harmonic transition-state theory on optB88-vdW//rev-vdW-DF2 run on CH3OH* → CH3O* + H* on Mo(110) precovered with 8.9 Cl/nm², simulation cell of 1.12 nm² in the surface plane (remark: the same calculation in rev-vdW-DF2 missed its lab check on clean surfaces' barriers; the layer rearranges into a higher form than its reference, and a lower one may exist) finished: log10 kb (s⁻¹ per site, unit coverages) at 300 °C = 1.1